Simulation summary

DFT-r2SCAN gives a neutral nitrogen-on-germanium antisite in Zr₃GeN₂ (space group P6₃/mmc, no. 194) (36-atom simulation cell) an electronic density of states near the Fermi level (within about 0.4 eV) of 0.378 states/eV per atom.